When vapor-phase SiH₄ addition to OsO₄ producing OsH(O)₃(SiH₃O) is calculated with ωB97X-D3(BJ), the Hirshfeld charge q_Os in reactant 1 is 0.97 e, the reacting Si-H bond distance in reactant 2 is 1.48 Å, the Mayer bond index for the Si-H bond that reacts in the second reactant is 0.96 and the Hirshfeld charge of the silicon atom in the second reactant is 0.29 e.
We ran ωB97X-D3(BJ) on vapor-phase NH₃ addition to OsO₄ producing OsO₂(NH₂O)(OH) and found that its Hirshfeld charge q_Os in reactant 1 is 0.97 e, its reacting H-N bond distance in reactant 2 is 1.01 Å and its Mayer bond index for the H-N bond that reacts in the second reactant is 1.00.